First-principles data

According to HSE06 ΔSCF on r²SCAN+rVV10 geometries, an N atom (in C12H29N3Ta; bonded to C and Ta, and to Zr of the surface) of the adsorbed product of the step O-H* + Ta(NtBu)(NEt2)3 → O-Ta(NtBu)(NEt2)2* + HNEt2 on (-111)-oriented monoclinic ZrO2 after surface hydroxylation (4.5 × 10¹⁴ OH/cm² in bridging sites) (surface concentration Γ = 0.75 nm⁻²) (remark: its lab check passed, but had no case like this; the product may have lower forms) has a N 1s BE (vs. E_vac of the adsorbate-free surface, one-point calibration to experiment) of 401.01 eV.
At the HSE06 ΔSCF level, an added N atom (bonded to 3 Si at 1.83 to 1.84 Å; 1.2 Å into the Si from the interface) at a Si dangling bond (backed by three Si) with N in place of the Si (charge 0; 1.2 Å into the Si from the interface) in a stack of HfO2/Si(001) interface (remark: atoms' shifts narrowly missed their lab check; one small model of the interface) shows a N 1s BE (vs. Si VBM, calibrated to one measured peak) of 396.84 eV.
According to HSE06 ΔSCF on r²SCAN+rVV10 geometries, a surface N atom (bonded to 2 Si, and to Ta of the adsorbate; level with the adsorbate-free surface's top heavy atom) beside intact adsorbed Ta(NMe2)5 on bare β-Si3N4(0001) (coverage 0.67 per nm²) (remark: its lab check passed, but had no case like this; the surface is metastable, as it has a lower form; at best metastable, as a reacted form is lower) has a N 1s BE (vs. E_vac of the adsorbate-free surface, one-point calibration to experiment) of 402.65 eV and a N 1s binding energy shift relative to the substrate peak of -0.01 eV.
At the r²SCAN ΔSCF on r²SCAN+rVV10 geometries level, a surface N atom (bonded to 3 Al, and to Ga of the adsorbate; 0.1 Å above the adsorbate-free surface's top heavy atom; one of 2 alike) beside reacted GaEt3 (split into C4H10Ga (on Al and N) and C2H5 (on Al)) on bare AlN(10-10) (coverage 1.08 per nm²) (remark: its lab check passed, but had no case like this; other products may be lower) shows a N 1s BE (vs. E_vac of the adsorbate-free surface, one-point calibration to experiment) of 401.31 eV, a N 1s binding energy shift relative to the substrate peak of 0.20 eV, a N 1s CLS in the initial-state approximation, relative to the substrate peak of 0.26 eV and a final-state contribution to the N 1s core-level shift relative to the substrate peak of -0.06 eV.
At the r²SCAN ΔSCF on r²SCAN+rVV10 geometries level, an N atom (in C9H17N2Zr; bonded to 2 C and Zr; one of 2 alike) of the adsorbed product of the step O-H* + ZrCp(NMe2)3 → O-Zr(C5H5)(NMe2)2* + HNMe2 on (0001) face of alpha-phase Al2O3, hydroxylated to 5.1 terminally bound and 5.1 bridge-bonded OH per nm² (surface concentration Γ = 0.73 nm⁻²) (remark: its lab check passed, but had no case like this; the product may have lower forms) shows a N 1s BE (vs. E_vac of the adsorbate-free surface, one-point calibration to experiment) of 403.89 eV.
At the r²SCAN ΔSCF on r²SCAN+rVV10 geometries level, an N atom (bonded to 2 C and Si; one of 2 alike) of intact adsorbed SiH2(NMe2)2 on p(2×2)-O/Ir(111) (0.25 ML, fcc hollow) (surface concentration Γ = 0.98 nm⁻²) (remark: its lab check passed, but had no case like this; at best metastable, as a reacted form is lower) shows an EB(N 1s) (EF = 0, calibrated to one experimental line) of 398.47 eV.
At the r²SCAN ΔSCF on r²SCAN+rVV10 geometries level, an N atom (bonded to 2 C and Si, and to Si of the surface) of intact adsorbed SiMe3(NMe2) on bare 2×2 adatom–rest-atom reconstructed (111) face of Si (surface concentration Γ = 0.65 nm⁻²) (remark: its lab check passed, but had no case like this; the real surface's full reconstruction is left out) shows a N 1s BE (vs. E_vac of the adsorbate-free surface, one-point calibration to experiment) of 405.45 eV.
At the r²SCAN ΔSCF on r²SCAN+rVV10 geometries level, an N atom (bonded to H and 2 C, and to Hf of the surface) of intact adsorbed HNMe2 on pristine monoclinic HfO2(-111) (surface concentration Γ = 0.76 nm⁻²) (remark: its lab check passed, but had no case like this) shows a N 1s BE (vs. E_vac of the adsorbate-free surface, one-point calibration to experiment) of 405.26 eV.
At the r²SCAN ΔSCF on r²SCAN+rVV10 geometries level, an N atom (bonded to 2 C and Sb, and to Cu of the surface; one of 2 alike) of intact adsorbed Sb(NMe2)3 on clean (111) surface of copper (surface concentration Γ = 1.14 nm⁻²) (remark: its lab check passed, but had no case like this) shows an EB(N 1s) (EF = 0, calibrated to one experimental line) of 397.42 eV.
At the LAK ΔSCF on r²SCAN geometries level, an N atom (bonded to 3 Ti at 2.07 to 2.24 Å and 2 Hf at 2.09 to 2.23 Å; 0.0 Å from the defect's centre; 1.5 Å outside the electrode's outer plane that the polarization points towards) at an O vacancy (1.5 Å outside the electrode's outer plane that the polarization points towards) in a stack of orthorhombic Hf0.5Zr0.5O2 sandwiched between two TiN(111) electrodes with 5.6 extra O/nm² (remark: atoms' shifts narrowly missed their lab check; one small model of the interface; the oxide has a head-to-head domain wall; includes a wider rearrangement of the stack; atoms move off their sites) shows a N 1s core-electron binding energy (CEBE) from the Fermi level, with one-line calibration to experiment of 397.13 eV and a N 1s CLS vs. the average BE in the defect-free electrode interior of 0.23 eV.
At the HSE06 ΔSCF on r²SCAN+rVV10 geometries level, a surface N atom (bonded to H and 3 Si; donating an H bond to O; 2.0 Å below the adsorbate-free surface's top heavy atom) beside intact adsorbed HfI4 on amorphous Si2N2O (NH2: 1.7 nm⁻², OH: 3.4 nm⁻², NH: 3.4 nm⁻²) (surface concentration Γ = 0.85 nm⁻²) (remark: its lab check passed, but had no case like this; one small patch, and a learned potential made the glass; the surface is metastable, as it has a lower form; a bond of the surface opens) shows a N 1s BE (vs. E_vac of the adsorbate-free surface, one-point calibration to experiment) of 404.01 eV and a N 1s binding energy shift relative to the substrate peak of 1.74 eV.
At the RPBE ΔSCF on r²SCAN+rVV10 geometries level, an N atom (bonded to 2 C and Zr; one of 2 alike) of intact adsorbed Zr(NMe2)4 on bare, unpassivated NiSi(010) (space group No. 62, Pnma setting, b shortest) (surface concentration Γ = 0.44 nm⁻²) (remark: its lab check passed, but had no case like this; the thin slab distorts; the surface is metastable, as it has a lower form; partly dissociated, with a bond stretched by over 18%) shows an EB(N 1s) (EF = 0, calibrated to one experimental line) of 398.00 eV.